Calculated properties

LAK on r²SCAN geometries predicts that an O atom (neighbours Zn at 1.86 Å (which has 3 O), In at 2.21 Å (6 O), In at 2.22 Å (5 O), In at 2.29 Å (5 O); 2.74 Å from the defect) at an O vacancy (charge +1; the missing O was bonded to 3 In and 1 Zn; nearest metals In at 2.0 Å, Zn at 2.1 Å, In at 2.3 Å, In at 2.3 Å and In at 3.7 Å) in amorphous oxide with a metal composition of In:Ga:Zn = 2:1:1 (remark: not checked against measurements; a learned potential made the glass; it may ionize in a larger cell; this form is never the stable one in HSE06) has an isotropic ¹⁷O hyperfine constant a$_{iso}$ of -80.0 MHz, a ¹⁷O hyperfine tensor eigenvalue closest to zero of -70.0 MHz, an intermediate-magnitude principal value of the ¹⁷O hyperfine tensor of -70.0 MHz and a ¹⁷O hyperfine coupling A$_{zz}$ (largest-magnitude principal value) of -98.0 MHz.
PBE0-D3(BJ) on r²SCAN+rVV10 geometries predicts that one He atom in Si$_{27}$C$_{18}$O$_{45}$H$_{54}$ model of porous organosilicate glass (SiCOH) with two methyls for every three silicon atoms (at the bottleneck of one simulation cell, centered 2.95 Å from the nearest atom of the unperturbed glass, shortest guest–host contact He···H 2.98 Å) (remark: not checked against measurements; the glass is a bond-switching model; the top is approximate, as no saddle converged) has a permeation energy barrier ΔE$_{perm}$ (top of the easiest pathway through the glass, with the free gas as zero) of -0.02 eV and an overall diffusion barrier along the optimal minimum-energy path (MEP) through the glass, referenced to the lowest-energy site of 0.02 eV.